First-principles data

Compound & System & Method & Remark & Trap energy ET − EV for the +1/-1 transition, with respect to the GaN valence band [eV] \\
\hline
interstitial H near the interface of SiO2 on the polar faces of GaN & 1.6 Å into the amorphous SiO2 from interface 1, the Ga face, (0001), of GaN against SiO2, bonded to 1 O at charge +1, bonded to 1 Ga at charge -1 & r2SCAN & one site in one model; the same calculation in HSE06 missed its lab check & 1.81 \\